{"compound": "amorphous InGaZnO4 (cooled at 3 K/ps)", "system": "O atom (bonded to 2 In and 2 Zn; 2.73 Å from the defect) at interstitial H (charge -1; as H on metal; nearest metals Zn at 1.6 Å, Zn at 1.8 Å, Ga at 3.0 Å, Zn at 3.4 Å and Zn at 3.4 Å)", "method": "r2SCAN", "remark": "such values missed their lab check; a learned potential made the glass; usually not the lowest form at this charge; includes a lasting rearrangement of the glass", "¹⁷O quadrupolar coupling constant C_Q [MHz]": 3.51, "asymmetry parameter of the nuclear quadrupole interaction": 0.20}
{"compound": "non-crystalline In–Ga–Zn oxide with [In]:[Ga]:[Zn] = 3:1:2", "system": "O atom (bonded to 2 In and 2 Zn; 3.42 Å from the defect) at an O vacancy holding two H (charge +2; as one H on metal and a hydroxyl; the missing O was bonded to 1 In, 1 Ga and 2 Zn; nearest metals Zn at 1.7 Å, Ga at 2.0 Å, Zn at 2.1 Å, In at 3.0 Å and Ga at 3.4 Å)", "method": "HSE06 on r2SCAN geometries", "remark": "such values missed their lab check; a learned potential made the glass; includes a lasting rearrangement of the glass", "¹⁷O quadrupolar coupling constant C_Q [MHz]": -2.01}
{"compound": "non-crystalline In–Ga–Zn oxide with [In]:[Ga]:[Zn] = 2:2:1", "system": "O atom (bonded to 3 Ga; 3.59 Å from the defect) at interstitial H (charge -1; as a hydroxyl; nearest metals Zn at 2.5 Å, Ga at 2.5 Å, In at 2.7 Å, Ga at 2.8 Å and Ga at 2.8 Å)", "method": "LAK on r2SCAN geometries", "remark": "such values missed their lab check; a learned potential made the glass; metals trap two of the electrons, and in HSE06 such forms are almost never as stable as charge +1", "¹⁷O quadrupolar coupling constant C_Q [MHz]": 4.75}